When a (100) slab of molybdenum iridium boride (Mo2IrB2) (Pnnm) (outermost layer Mo, subsurface IrB2) is calculated with DFT (r2SCAN), the surface energy per unit area is 3.26 J/m2. We ran DFT (r2SCAN) on the (01-12) Sr3(BO3)2 surface (R-3c) (outermost layer O, subsurface Sr) and found that its surface energy per unit area is 0.79 J/m2. When a (10-14) slab of bismuth indium telluride (BiInTe2) (R-3m) (outermost layer BiInTe2, subsurface BiInTe2) is calculated with r2SCAN+rVV10, the surface energy per unit area is 0.36 J/m2. When the (112) surface of HfRh4Zn2Si (P4/mmm) (ending in 2 Rh over HfZn2Si) is calculated with DFT (r2SCAN), the surface energy per unit area is 1.89 J/m2.